Simulation summary

A Hf atom (bonded to 6 O at 1.98 to 2.44 Å; 2.5 Å from the defect's centre; 1.3 Å into the amorphous HfO2 from the SiO2/HfO2 interface nearest the channel's upper face) at an O vacancy (charge 0; 0.1 Å into the amorphous HfO2 from the SiO2/HfO2 interface nearest the channel's upper face) in a stack of HfO2/SiO2 gate stack on Si(001) was studied in PBEsol ΔSCF on HSE06 geometries (remark: atoms' shifts narrowly missed their lab check; one small model of the interface; includes a wider rearrangement of the stack; atoms move off their sites; without the defect, a final state kept from drawing electrons into an empty level; a final state kept from drawing electrons into an empty level; the frozen core made Hf's shifts 21% too large in test molecules), where its defect-induced shift in the Hf 4f binding energy of the same atom equals 0.28 eV, its ΔE_B^initial(Hf 4f) vs. the same atom without the defect equals 0.37 eV and its final-state term of ΔE_B(Hf 4f) relative to the same atom in the defect-free model equals -0.09 eV.
A Hf atom (bonded to 5 O at 2.03 to 2.13 Å; 2.0 Å from the defect's centre; 2.3 Å into the amorphous HfO2 from the interface) at an O vacancy (charge 0; 1.5 Å into the amorphous HfO2 from the interface) in a stack of amorphous HfO2/monolayer WSe2 stack was studied in PBEsol ΔSCF on HSE06+D3(BJ) geometries (remark: atoms' shifts narrowly missed their lab check; one small model of the interface; the frozen core made Hf's shifts 21% too large in test molecules), where its defect-induced shift in the Hf 4f binding energy of the same atom equals -0.40 eV, its ΔE_B^initial(Hf 4f) vs. the same atom without the defect equals 0.10 eV and its final-state term of ΔE_B(Hf 4f) relative to the same atom in the defect-free model equals -0.50 eV.